| crystal | symmetry | functional | E_form [eV per atom] |
|---|---|---|---|
| orthorhombic SrYAuSe3 | Cmcm, No. 63 | DFT (PBEsol) | -1.49 |